Hf6CoPd2 in Amm2 | HSEsol | theoretical bandgap: 0.00 eV
Ru2Co2CuAl5 (110) in P4/mmm, 4.2 Å film | PBEsol | theoretical bandgap: 0.00 eV
RhAg8 in I4/mmm, (001) surface, 4.1 Å film | HSE06 | theoretical bandgap: 0.00 eV
Na2LiPSe4 (100) in I-4, 3.6 Å film | HSE06 | theoretical bandgap: 3.00 eV
MgB2F8 in C2/m, isolated sheet, 2 layers | PBEsol+D3(BJ) | theoretical bandgap: 8.13 eV
MgCu2GeSe4 in I-42m | HISS | theoretical bandgap: 1.74 eV
RhTeS2 (11-20) in R-3m, 3.5 Å film | HSE06 | theoretical bandgap: 0.00 eV
AlGa3Ge4Se4 in Pm | DD-RSH-CAM | theoretical bandgap: 1.44 eV
Ga4AlBN4Bi2 in Cm | vdW-DF3-opt2 | theoretical bandgap: 0.00 eV
InGeGaTe3 (11-20) in P3m1, 8.4 Å film | PBEsol | theoretical bandgap: 0.00 eV
AgCd2AlSe4 (100) in I-42m, 15.0 Å film | HSE06 | theoretical bandgap: 1.69 eV
YCuS2 (001) in P212121, 6.2 Å film | HISS | theoretical bandgap: 2.95 eV